DFT results

- amorphous phase of InGaZnO4 (270 K/ps quench), O atom (bonded to 2 In, 1 Ga and 1 Zn at 1.89 to 2.33 Å), defect-free, quenched sample 4: LAK on r2SCAN geometries (remark: such values missed their lab check; a learned potential made the glass) ¹⁷O quadrupolar coupling constant C_Q 3.02 MHz